r2SCAN+rVV10 gives the V-Ir compound VIr in C2/m, no. 12 a N(E) within ~0.4 eV of EF of 1.012 states/eV per atom.
HSE06 predicts that the yttrium lutetium boride YLu3B4 in Cm, no. 8 has a N(E) within ~0.4 eV of EF of 0.458 states/eV per atom, a highest phonon frequency at q = 0 for the cell used in the calculation of 922.7 cm⁻¹ and an enthalpy of mixing ΔH_mix from the Cmcm end members YB and LuB of 1.441 meV per atom.